[r2SCAN meta-GGA] tetragonal Sc₂IrGa₂ (P4/mbm, #127): interband ε2 (3 eV) = 14, interband ε2 (5 eV) = 6.4
[r2SCAN meta-GGA] Sc2Ni3IrGe4 (P-4m2): interband ε2 (0.5 eV) = 30, interband ε2 (0.75 eV) = 25, interband ε2 (1 eV) = 25, interband ε2 (1.25 eV) = 26, interband ε2 (1.5 eV) = 23, interband ε2 (2 eV) = 20
[r2SCAN meta-GGA] tetragonal Zr₂RhZn (P4/mmm, #123): interband ε2 (3 eV) = 12, interband ε2 (5 eV) = 9.6
[r2SCAN meta-GGA] Au3Zn2Sn2 (C2/m): interband ε2 (0.5 eV) = 73, interband ε2 (0.75 eV) = 62, interband ε2 (1 eV) = 56, interband ε2 (1.25 eV) = 36, interband ε2 (1.5 eV) = 32, interband ε2 (2 eV) = 18
[r2SCAN meta-GGA] Pd5Pt (Cmmm): interband ε2 (0.5 eV) = 78, interband ε2 (0.75 eV) = 56, interband ε2 (1 eV) = 44, interband ε2 (1.25 eV) = 36, interband ε2 (1.5 eV) = 30, interband ε2 (2 eV) = 18
[r2SCAN meta-GGA] tetragonal Sr₂PdPt₄Sb₃ (P-4m2, #115): interband ε2 (0.5 eV) = 38, interband ε2 (0.75 eV) = 26, interband ε2 (1 eV) = 17, interband ε2 (1.25 eV) = 14, interband ε2 (1.5 eV) = 16, interband ε2 (2 eV) = 16
[r2SCAN meta-GGA] CaRhPtAl5 (Imm2): interband ε2 (3 eV) = 11, interband ε2 (5 eV) = 6.5
[r2SCAN meta-GGA] tetragonal BaNi₂Si₂ (I4/mmm, #139): interband ε2 (0.5 eV) = 15, interband ε2 (0.75 eV) = 18, interband ε2 (1 eV) = 16, interband ε2 (1.25 eV) = 22, interband ε2 (1.5 eV) = 21, interband ε2 (2 eV) = 7.9
[r2SCAN meta-GGA] MnCo2Ru (P4/mmm): interband ε2 (0.5 eV) = 42, interband ε2 (0.75 eV) = 43, interband ε2 (1 eV) = 41, interband ε2 (1.25 eV) = 42, interband ε2 (1.5 eV) = 46, interband ε2 (2 eV) = 50
[r2SCAN meta-GGA] tetragonal Ta₂NbAl (P4/mmm, #123): interband ε2 (0.5 eV) = 50, interband ε2 (0.75 eV) = 43, interband ε2 (1 eV) = 36, interband ε2 (1.25 eV) = 36, interband ε2 (1.5 eV) = 36, interband ε2 (2 eV) = 29
[r2SCAN meta-GGA] cubic HoRh (Pm-3m, #221): interband ε2 (3 eV) = 8.0, interband ε2 (5 eV) = 12
[r2SCAN meta-GGA] orthorhombic Ca₄CuGa₃ (Pmm2, #25): interband ε2 (0.5 eV) = 44, interband ε2 (0.75 eV) = 37, interband ε2 (1 eV) = 32, interband ε2 (1.25 eV) = 20, interband ε2 (1.5 eV) = 14, interband ε2 (2 eV) = 11
[r2SCAN meta-GGA] tetragonal Pd₆CuAl₂ (P4₂/mnm, #136): interband ε2 (0.5 eV) = 53, interband ε2 (0.75 eV) = 42, interband ε2 (1 eV) = 29, interband ε2 (1.25 eV) = 25, interband ε2 (1.5 eV) = 21, interband ε2 (2 eV) = 17
[r2SCAN meta-GGA] tetragonal BaPt₂SnSb (P4/nmm, #129): interband ε2 (0.5 eV) = 46, interband ε2 (0.75 eV) = 29, interband ε2 (1 eV) = 21, interband ε2 (1.25 eV) = 21, interband ε2 (1.5 eV) = 17, interband ε2 (2 eV) = 12
[r2SCAN meta-GGA] monoclinic La₂RuZn₂ (C2/m, #12): interband ε2 (0.5 eV) = 74, interband ε2 (0.75 eV) = 48, interband ε2 (1 eV) = 38, interband ε2 (1.25 eV) = 35, interband ε2 (1.5 eV) = 29, interband ε2 (2 eV) = 23
[r2SCAN meta-GGA] tetragonal Ti₄FeRh₅ (P4/mmm, #123): interband ε2 (0.5 eV) = 54, interband ε2 (0.75 eV) = 40, interband ε2 (1 eV) = 30, interband ε2 (1.25 eV) = 23, interband ε2 (1.5 eV) = 21, interband ε2 (2 eV) = 19
[r2SCAN meta-GGA] tetragonal Y₃Au₂In (P4/mmm, #123): interband ε2 (3 eV) = 12, interband ε2 (5 eV) = 6.0
[r2SCAN meta-GGA] tetragonal La₂Ag₂In (P4/mbm, #127): interband ε2 (3 eV) = 11, interband ε2 (5 eV) = 4.3
[r2SCAN meta-GGA] tetragonal CaMg₂In₉ (P4/mmm, #123): interband ε2 (0.5 eV) = 158, interband ε2 (0.75 eV) = 111, interband ε2 (1 eV) = 81, interband ε2 (1.25 eV) = 50, interband ε2 (1.5 eV) = 32, interband ε2 (2 eV) = 14
[r2SCAN meta-GGA] monoclinic Cu₆AuZn₂ (C2/m, #12): interband ε2 (3 eV) = 7.6, interband ε2 (5 eV) = 5.2
[r2SCAN meta-GGA] LaAu4Zn6 (P-6m2): interband ε2 (0.5 eV) = 104, interband ε2 (0.75 eV) = 63, interband ε2 (1 eV) = 45, interband ε2 (1.25 eV) = 40, interband ε2 (1.5 eV) = 27, interband ε2 (2 eV) = 14
[r2SCAN meta-GGA] orthorhombic YSn (Pnma, #62): interband ε2 (0.5 eV) = 17, interband ε2 (0.75 eV) = 28, interband ε2 (1 eV) = 24, interband ε2 (1.25 eV) = 13, interband ε2 (1.5 eV) = 12, interband ε2 (2 eV) = 16
[r2SCAN meta-GGA] hexagonal TaCoRh (P6₃/mmc, #194): interband ε2 (0.5 eV) = 48, interband ε2 (0.75 eV) = 42, interband ε2 (1 eV) = 41, interband ε2 (1.25 eV) = 37, interband ε2 (1.5 eV) = 29, interband ε2 (2 eV) = 29
[r2SCAN meta-GGA] tetragonal SrRuAsF (P4/nmm, #129): interband ε2 (0.5 eV) = 1.6, interband ε2 (0.75 eV) = 4.4, interband ε2 (1 eV) = 4.0, interband ε2 (1.25 eV) = 4.3, interband ε2 (1.5 eV) = 4.1, interband ε2 (2 eV) = 14
[r2SCAN meta-GGA] tetragonal Sr₂Ag (I4/mcm, #140): interband ε2 (3 eV) = 2.5, interband ε2 (5 eV) = 1.8
[r2SCAN meta-GGA] tetragonal Ca₅InGa₂ (I4/mcm, #140): interband ε2 (3 eV) = 3.4, interband ε2 (5 eV) = 6.3
[r2SCAN meta-GGA] Ba2ScTeO6 (Fm-3m): interband ε2 (0.5 eV) = 0.00, interband ε2 (0.75 eV) = 0.00, interband ε2 (1 eV) = 0.00, interband ε2 (1.25 eV) = 0.00, interband ε2 (1.5 eV) = 0.00, interband ε2 (2 eV) = 0.00
[r²SCAN+rVV10] orthorhombic BaPd₂Sb (Pmmn, #59): interband ε2 (0.5 eV) = 16, interband ε2 (0.75 eV) = 9.7, interband ε2 (1 eV) = 9.1, interband ε2 (1.25 eV) = 11, interband ε2 (1.5 eV) = 8.3, interband ε2 (2 eV) = 12
[r2SCAN meta-GGA] tetragonal Y₂Sc₂CBi₂ (I4/mmm, #139): interband ε2 (0.5 eV) = 30, interband ε2 (0.75 eV) = 22, interband ε2 (1 eV) = 17, interband ε2 (1.25 eV) = 13, interband ε2 (1.5 eV) = 10, interband ε2 (2 eV) = 8.4
[r2SCAN meta-GGA] tetragonal Zr₄RhSi (P4/mcc, #124): interband ε2 (3 eV) = 15, interband ε2 (5 eV) = 8.9
[r2SCAN meta-GGA] W3Rh5 (Amm2): interband ε2 (0.5 eV) = 114, interband ε2 (0.75 eV) = 73, interband ε2 (1 eV) = 50, interband ε2 (1.25 eV) = 46, interband ε2 (1.5 eV) = 38, interband ε2 (2 eV) = 37
[r2SCAN meta-GGA] tetragonal CaY₂InO (P4/mmm, #123): interband ε2 (3 eV) = 9.2, interband ε2 (5 eV) = 6.0